According to r2SCAN+rVV10, the reaction H2(g) + Cl* → H* + HCl(g) (exchange with a surface group; the molecule's H atom bonds to the surface group's Cl atom, and the rest of the molecule stays on the surface) at a surface In atom on otherwise clean InP(111)A with the 2×2 reconstruction (P-H at a neighbouring site, 1.80 nm² periodic surface cell) (remark: not checked against measurements; that state lies past the path's highest saddle) has an E_ads before reaction (negative = bound) of -0.10 eV. According to LAK with a full core hole on r2SCAN geometries, an O atom (neighbours Ga at 1.82 Å (which has 4 O), Zn at 1.97 Å (4 O), In at 2.11 Å (5 O)) in a-In–Ga–Zn–O with cation ratio In:Ga:Zn = 3:1:1 (defect-free quenched configuration #7, spectral broadening 1 eV, measured ZnO peak used as the energy calibration standard) (remark: such values missed their lab check; a learned potential made the glass) has an O K-edge absorption onset at a cross section of 0.25 Mb of 531.94 eV, an O K-edge absorption centroid position in the 528–548 eV window of 538.33 eV, a 1st peak energy in O K-XANES (of 3 peaks) of 534.3 eV, an O K-edge absorption peak energy (2nd of 3 peaks) of 536.0 eV and a photon energy at the 3rd of 3 O K-edge absorption maxima of 541.4 eV. According to LC-ωPBE-D3(BJ)/SMD//B3LYP-D4, the aqueous-phase reaction of H2O with Ge(OH)F2-GeH3 (Ge cluster model) that breaks the Ge-Ge bond (in pure water, 3 extra waters treated explicitly, direct reaction without adduct formation, not the most favorable pathway found) (remark: this method missed its lab check; ωB97M-V's barriers for Ge and SiGe are far above those from measured etch rates) has a Gibbs energy of activation at 25 °C taken as the largest increase from the reactants or any preceding minimum of 190.5 kJ/mol. According to HSE06, near-interface Hf_Ga in an a-Al2O3/a-InGa3Zn2O8 stack (0.2 Å into the amorphous InGa3Zn2O8 from interface 1, at a site bonded to 4 O, Fermi level at the VBM of amorphous InGa3Zn2O8, against hcp Hf and α-Ga) (remark: one site in one model; a hybrid's energy for a metal is a doubtful reference; not checked against measurements) has a formation energy (q = +1) of -7.03 eV. According to r2SCAN+rVV10//rev-vdW-DF2, solid Dy(thd)3(bipy) (P-1 phase, molecular solid, 2 formula units in each primitive cell) (remark: the same calculation in rev-vdW-DF2 missed its lab check on differences between like compounds) has an energy of sublimation in the static-lattice approximation of 215.4 kJ/mol and a latent heat of sublimation at 298 K of 211.1 kJ/mol. According to TASK on r2SCAN geometries, AlP (F-43m) with Ge replacing 1.56% of the Al atoms (3.8×10²⁰ cm⁻³) (periodic charge-neutral doping, pristine r2SCAN lattice constants, SOC not included) (remark: the same calculation in HSE06 missed its lab check; dopant states pin the Fermi level, so the carrier count is an estimate) has an EF relative to the VB edge of 2.573 eV. According to DD-PBE0, hydrogen interstitial defect in amorphous In-W-Zn oxide of metal composition In:W:Zn = 3:1:2 (155-atom cell, configuration 1, Fermi energy at the conduction band edge, ½H2 reference) (remark: a learned potential made the glass; not checked against measurements) has a defect formation energy at the lowest-energy site, q = +1 of -0.17 eV and an E_form at the most stable site (q = -1, hydride only for q = -1) of -0.19 eV. At the ωB97X-D3(BJ) level, gaseous Zr(OMe)3(OSiMe3) (name: trimethoxo(trimethylsiloxo)zirconium) shows a ZPVE of 6.535 eV. At the r2SCAN level, vanadium-site Ca (Ca_{V}) in trigonal V2N (space group P-31m, trigonal) (Δμi ≤ 0 and vacancy E_f ≥ 0 as the only bounds on the rich limits, no limits from other compounds) (remark: not checked against measurements) shows a defect formation energy of dissolved Ca, V-rich chemical potentials, bulk Ca reference of 3.18 eV and a defect formation energy of dissolved Ca, N-rich chemical potentials, bulk Ca reference of 1.53 eV. At the r2SCAN level, a regular Ga-O bond near the interface of SiO2 on the polar faces of GaN (0.0 Å into the GaN from interface 1, the Ga face, (0001), of GaN against SiO2, total charge 0, reaction: Ga-O + H2 → Ga-H + H-O) (remark: one path at one site in one model; an end point may not be fully relaxed; not checked against measurements) shows an initial-state energy relative to the isolated neutral site and gas-phase H2 of -0.03 eV, an ETS − E(site⁰) − E(H2, gas) of 0.08 eV and an energy of the reaction-path end point relative to the neutral site and H2 at infinite separation of -0.86 eV. According to HSE06 on r2SCAN geometries, an In atom (bonded to 6 O; to 5 O without the defect; 3.09 Å from the defect) at an O vacancy (charge +2; the missing O was bonded to 1 Ga and 3 Zn; nearest metals Ga at 1.8 Å, Zn at 2.0 Å, Zn at 2.3 Å, Zn at 2.5 Å and Ga at 2.9 Å) in amorphous In-Ga-Zn oxide (In:Ga:Zn = 1:1:4) (remark: such values missed their lab check, which had only other elements; a learned potential made the glass) has a quadrupole coupling constant C_Q of ¹¹⁵In of 295 MHz. According to a mean-field microkinetic model on rev-vdW-DF2 (worse than guessing on published processes), the Mo(N(CH3)2)4/purge/Si2Cl6/purge/H2/purge thermal ALD process for Mo5Si3 on Mo5Si3(110) (Si termination) (doses: 10 Pa for 2 s then 100 Pa for 10 s then 100 Pa for 10 s, with 5 s purges) (remark: this model missed its lab check; growth from the precursor alone may be false; the model has no sink for the precursor's carbon, so any that stays limits growth; self-limited growth, off the film's composition, with solid C favoured; the precursor alone deposits more if its residues can form a compound; growth that counts as self-limited may still rise with the dose) has a net per-cycle Mo growth at 300 °C of 0.91 atoms/nm², a net per-cycle Si growth at 300 °C of 0.00 atoms/nm², a net per-cycle Mo growth at 400 °C of 6.2 atoms/nm² and a net per-cycle Si growth at 400 °C of 0.00 atoms/nm². According to RPBE//rev-vdW-DF2, the surface reaction AlF3_ads → AlF2_ads + F_ads on single-crystal Pt(111) (remark: this method puts whole depositions too far uphill) has a ΔE of reaction with adsorbates at infinite separation of 1.11 eV. At the rev-vdW-DF2 level, the band of the O-H stretch of weakly hydrogen-bonded OH bonded to Si (one mode per cell) at the reacting site before the step O-MoCl4* + H2O → O-MoCl3(OH)* + HCl (earlier: MoCl5 binds at O-H and loses Cl as HCl) on α-cristobalite SiO2(101) with a single-silanol density of 4.9 nm⁻² (A_cell = 1.6 nm²) (remark: not checked against measurements) shows an IIR per cell (E ⊥ surface) of 5.8 km/mol. At the r2SCAN level, an O atom (bonded to 3 In; 2.48 Å from the defect) at interstitial H (charge -1; as H on metal; nearest metals In at 1.8 Å, In at 1.9 Å, In at 2.9 Å, In at 3.0 Å and Ga at 3.7 Å) in amorphous In-Ga mixed oxide with a molar In-to-Ga ratio of 2:1 (remark: such values missed their lab check; a learned potential made the glass; usually not the lowest form at this charge) shows a ¹⁷O NMR quadrupolar coupling parameter C_Q of 4.72 MHz and an EFG asymmetry parameter η of 0.83. According to binary-encounter-Bethe (BEB) theory on G0W0 levels//ωB97X-D3(BJ), gaseous Rh(thd)(CO)2 (name: dicarbonyl(2,2,6,6-tetramethyl-3,5-heptanedionato)rhodium) (remark: not checked against measurements) has a total ionisation cross section σ_ion for 70 eV electrons of 45.1 Å², a total ionisation cross section σ_ion for 100 eV electrons of 44.5 Å², a total ionisation cross section σ_ion for 200 eV electrons of 36.1 Å², a total ionisation cross section σ_ion for 500 eV electrons of 21.6 Å² and a total ionisation cross section σ_ion for 1000 eV electrons of 13.2 Å². At the r2SCAN on r2SCAN+rVV10 geometries level, intact adsorbed dicobalt hexacarbonyl tert-butylacetylene on bare Rh(111) (coverage 1.01 per nm²) (remark: partly dissociated, with a bond stretched by over 18%; at best metastable, as a reacted form is lower) shows a work function after adsorption of 5.43 eV. According to optB88-vdW on rev-vdW-DF2 geometries, an ordered monolayer of the thiol C6H6S (R-SH → RS* + ½ H2, R = phenyl) on pristine Nb(110) (3.72 molecules/nm², 2 per cell) (remark: this kind of calculation missed its lab check; such changes were mostly too negative; noisy by about 0.05 eV; a ring has leant over, and binds through its carbons) has a work function change upon coating of -1.56 eV. According to B3LYP-D4/C-PCM, aqueous Si-Cl bond breaking on post-halogen-etch Si (Si(SiH3)3-Cl cluster) with HF as the attacking species (1 M etchant, 6 more waters treated explicitly, associative channel) (remark: this method missed its lab check; rough, as its top isn't a saddle) has a Gibbs free energy at 25 °C of the upper point relative to the lower point (points taken from the ωB97M-V barrier) of 38.2 kJ/mol. At the r2SCAN level, the complex formed by a Li interstitial and Zn-site Cu (Li_{i}–Cu_{Zn}) in zincite (ZnO) (charge 0, Cs symmetry, local vibrational mode: the 7th highest of 7, mainly a stretch of Zn-Li, in a phonon gap) (remark: its lab check passed, but had no case like this) shows a change in harmonic vibrational wavenumber on substituting ⁶Li for ⁷Li in the defect of 6.0 cm⁻¹. At the r2SCAN+rVV10 level, the etch step PF3(g) → F (on 1 Ga) + PF2 (on 1 Ga and 1 N), with the surface's Ga-N formed, and Ga-N parted (PF3 breaking its P-F bond) on (10-10) face of GaN with no preadsorbed species (0.99 nm² slab model) (remark: not checked against measurements) shows a reaction energy from separated reactants to product of -2.20 eV. According to RPBE at r2SCAN's lattice, the complex formed by Al-site Si and Al-site C (Si_{Al}–C_{Al}) in α-Al2O3 (defect charge +1, C3 point symmetry) has a mean separation of the defect's carbon atom from 3 neighbouring oxygen atoms of 1.402 angstrom and a mean separation of the defect's silicon atom from 3 neighbouring oxygen atoms of 1.767 angstrom. At the harmonic transition-state theory on r2SCAN+rVV10//rev-vdW-DF2 level, (CH3)3CNH2* + O* → (CH3)3CNH* + OH* on Mo(110) predosed to 10.7 O per nm² (lateral cell area: 1.12 nm²) (remark: the same calculation in rev-vdW-DF2 missed its lab check on clean surfaces' barriers; the layer has a lower arrangement that the search missed; the layer rearranges into a higher form than its reference, and a lower one may exist; may be too fast, as any rise to the separated fragments isn't counted) shows a log10 of the forward rate coefficient in s⁻¹ per surface site at 200 °C, for unit coverages of the reactants of 2.0, a log10 of the forward rate coefficient in s⁻¹ per surface site at 300 °C, for unit coverages of the reactants of 3.8 and a log10 of the forward rate coefficient in s⁻¹ per surface site at 400 °C, for unit coverages of the reactants of 5.1. According to PBE0-D3(BJ)/SMD//B3LYP-D4, the oxidation of the Ge–Si bond in Ge(SiH3)(OH)2-SiH3 (a cluster model of SiGe) by aqueous H2O2 in the presence of NH3 (3 further explicit H2O molecules, [etchant] 1 M, preassociated, alternative path, multistep oxidation pathway) (remark: this method missed its lab check; ωB97M-V's barriers for Ge and SiGe are far above those from measured etch rates) has a Gibbs energy of activation at 25 °C taken as the largest increase from the reactants or any preceding minimum of 49.3 kJ/mol.